Computed values

## cubic RuAl (ruthenium aluminide) in Pm-3m, [1-11] step on the (110) surface, no reconstruction, monolayer-high, from the (6 5 -1) vicinal surface with 13.4 Å wide terraces
RPBE on rescaled PBEsol geometries results
remark: such dipoles came out smaller than the few measured ones
step dipole moment per period (positive if it lowers the work function): 0.076 D

## WSi2 (tungsten disilicide), [1-11] step on the (110) surface, C11b structure, unreconstructed, one layer high, from the vicinal (3 2 -1) surface with terraces 9.8 Å wide, lowest-energy edge termination in PBEsol at midway chemical potentials, whose least coordinated atom is Si with 5 neighbours, stoichiometric
RPBE on rescaled PBEsol geometries results
remark: such dipoles came out smaller than the few measured ones
step dipole moment per period (positive if it lowers the work function): -0.209 D

## Ir in Fm-3m, open step along [11-2] on the (111) surface, unreconstructed, one layer high, from the vicinal (354) surface with terraces 10.8 Å wide
RPBE on rescaled PBEsol geometries results
remark: such dipoles came out smaller than the few measured ones
step dipole moment per period (positive if it lowers the work function): 0.223 D

## cubic NiAl (nickel monoaluminide) in Pm-3m, [010]-oriented step edge on the aluminum-terminated (100) face, unreconstructed single-layer step, vicinal (301) surface, terrace width 8.6 Å, second most stable edge termination in PBEsol at mid-range chemical potentials, lowest-coordinated atom Al (CN 6), 0.5 excess Al atoms per period relative to bulk and terraces
GGA-PBEsol results
remark: such dipoles came out smaller than the few measured ones
step dipole moment per period (positive if it lowers the work function): -0.120 D